## CdCl2/SnSb2Te4 heterobilayer
r2SCAN+rVV10 with HSE06 band edges results
remark: this method failed a lab check: barrier for holes
VBO (SnSb2Te4 relative to CdCl2): 3.93 eV

## tetragonal MgSiAs2(101) on hexagonal InGaO3(11-20)
r2SCAN+rVV10 results
work of separation per unit area: 1.55 J/m^2
shortest film–substrate distance: 1.93 Å
dipole-induced potential shift at the interface: -0.0185 eV

## FeSbTe (P2_1/c, no. 14)
r2SCAN meta-GGA results
formation energy: -0.01 eV/atom

## Pnma Ca2GeO4(101) on P-6m2 InSe(0001)
r2SCAN+rVV10 with HSE06 band edges results
VBO (Ca2GeO4 relative to InSe): -0.309 eV
CBO (Ca2GeO4 relative to InSe): 4.04 eV